Formula & System & Method & Remark & Change in transition-state energy from the clean surface, with both energies relative to the gas [eV] \\
\hline
reaction Ru(EtCp)(dmpd)* → Ru(CH3C(CH)CHC(CH2)CH3)(EtCp)* + H* on Ru(0001) precovered with 1.3 (EtCp) per nm² & 1.59 nm² cell, dmpd: 2,4-dimethylpentadienyl & RPBE//rev-vdW-DF2 & the barrier may be too high, as the path starts above the reactants' lowest state & 0.96 \\